Computed values

| Crystal | Case | Method | Remark | log10 of the reaction rate per free site in s⁻¹ from the gas phase at 1 Torr and 25 °C | log10 of the reaction rate per free site in s⁻¹ from the gas phase at 1 Torr and 250 °C | log10 of the reaction rate per free site in s⁻¹ from the gas phase at 1 Torr and 600 °C | Common logarithm of the rate coefficient in s⁻¹ for crossing the barrier from the adsorbed state at 25 °C | Common logarithm of the rate coefficient in s⁻¹ for crossing the barrier from the adsorbed state at 250 °C | Common logarithm of the rate coefficient in s⁻¹ for crossing the barrier from the adsorbed state at 600 °C |
|---|---|---|---|---|---|---|---|---|---|
| amorphous SiO2 with a surface F coverage of 4.1 nm⁻² | etch step (*O)2SiF2 + ClF3(g) → (*O)SiF3 + *OClF2 (ClF3 breaking the Si-O back bond; once the site has reacted with 1 HF), 1.45 nm² slab cell, reaction at the Si with starting bonds of 1.56 and 1.57 Å to F and 1.60 and 1.60 Å to O, of which the 1.60 Å one is cleaved | transition-state theory on r2SCAN+rVV10 | this method missed its lab check on barriers; a lower path may exist; one patch of a glass that a learned potential made; one site of one small amorphous model; the surface is metastable, as it has a lower form | -3.7 | -2.0 | -0.9 | 0.4 | 5.1 | 7.6 |